At the HSE06@PBE level, GeSi2 in P-3m1 (-2.4% uniaxial strain along [1-100]) shows a calculated electronic band gap of 0.79 eV.